TASK predicts that monoclinic OsHBr$_{6}$ (space group C2/m, no. 12) (at a pressure of 4 GPa) has a max. atomic spin moment m$_{s}$ of 1.826 Bohr magnetons.

vdW-DF-C09 gives tetragonal Ti$_{8}$Mo$_{2}$NiPt (space group I4/mmm, no. 139) (remark: doubtful: it includes the strain energy of another functional's geometry) an enthalpy of mixing ΔH$_{mix}$ from the P4/mmm end members Ti$_{4}$MoNi and Ti$_{4}$MoPt of -3.448 meV atom⁻¹.

r²SCANh predicts that rhombohedral SiBr$_{3}$ (space group R$\bar{3}$, no. 148) (at a pressure of 3 GPa) has a theoretical lowest direct bandgap of 5.271 eV.

r²SCAN predicts that hexagonal ZrAgAl (space group P$\bar{6}$m2, no. 187) has a density of states within about 0.2 eV of the Fermi energy of 0.580 states/eV per atom and a mean magnitude of the group velocity on the Fermi surface of 4.068 10⁵ m/s.

HSEsol gives rhombohedral NaYIn$_{2}$I$_{6}$ (space group R3, no. 146) a theoretical electronic band gap of 3.43 eV.

LAK predicts that antiperovskite Sr$_{3}$SnO has a V/N of 28.1 Å³/atom.

TM gives V2PdCuS4 (space group P-3m1) a density of states within about 0.2 eV of the Fermi energy of 0.408 states/eV per atom.

MACE-MPA-0 (machine-learned potential) gives ScInZr2B4 (space group Cmmm) a modulus of rigidity (Hill average) of 39.36 GPa, a VRH-averaged elastic modulus E of 106.2 GPa, a VRH Poisson's ratio of 0.350, a polycrystalline longitudinal elastic wave velocity v$_{l}$ of 5.589 km s⁻¹, a polycrystalline shear wave velocity of 2.688 km s⁻¹ and a Debye temperature Θ$_{D}$ from the average sound velocity of 367.4 K.

r²SCAN+SOC predicts that cubic TaAuCuZn (space group F$\bar{4}$3m, no. 216) (lattice parameters set to HfAuCuZn values) has a theoretical electronic band gap of 0.00 eV.

GFN1-xTB (tight binding) gives rhombohedral ordered Sn$_{0.3}$Ge$_{0.1}$Si$_{0.6}$ (space group R3m, no. 160) a V/N of 24.8 Å³/atom.

r²SCAN gives tetragonal TiNbRu$_{2}$ (space group P4/mmm, no. 123) (applied [100]–[001] shear of +2.4%) a density of states within about 0.2 eV of the Fermi energy of 0.949 states/eV per atom, a mean magnitude of the group velocity on the Fermi surface of 3.338 10⁵ m/s, an elastic strain energy of 2.407 meV atom⁻¹ and a tangential stress of 2.083 GPa.

MS-PBEl gives monoclinic CdSnGeZnO$_{4}$ (space group Pm, no. 6) (applied [010]–[001] shear of +1.5%) an elastic strain energy of 0.526 meV atom⁻¹ and a tangential stress of 0.261 GPa.

HSE predicts that Ca4LaB3O10 (space group Cm) has a theoretical lowest direct bandgap of 6.059 eV.

r²SCAN gives trigonal Zn$_{6}$Se$_{5}$Te (space group P3m1, no. 156) a theoretical lowest direct bandgap of 0.998 eV.

GGA-PBEsol predicts that rhombohedral KRhS$_{2}$ (space group R$\bar{3}$m, no. 166) (remark: doubtful: the gap is so narrow that the bands may be crossed or inverted) has a theoretical lowest direct bandgap of 0.390 eV.

r²SCAN gives cubic V$_{6}$AlGe (space group Pm$\bar{3}$, no. 200) an E$_{form}$ of -0.28 eV atom⁻¹.